We ran r2SCAN+rVV10 on the 197Au Mössbauer effect in AuSb2Xe2F12 (P-1) and found that its Mössbauer quadrupole splitting of gold is -1.75 mm/s, its V_zz(Au) is -15.0 ×10²¹ V/m² and its electric field gradient asymmetry η at the gold nucleus is 0.80.